{"formula": "LaPdGa6", "sg": "P4/mmm", "case": "r2SCAN structure", "xc": "r2SCAN", "mean Fermi velocity vF [×10⁵ m/s]": 8.03}
{"formula": "Zr3Te", "sg": "I-4", "case": "r2SCAN structure", "xc": "r2SCAN with spin–orbit coupling", "mean Fermi velocity vF [×10⁵ m/s]": 1.73}
{"formula": "LaZn4", "sg": "Cmcm", "case": "r2SCAN structure, axes c < a < b", "xc": "r2SCAN with spin–orbit coupling", "mean Fermi velocity vF [×10⁵ m/s]": 5.24}
{"formula": "Sr7Au3", "sg": "P63mc", "case": "r2SCAN structure", "xc": "r2SCAN with spin–orbit coupling", "mean Fermi velocity vF [×10⁵ m/s]": 2.51}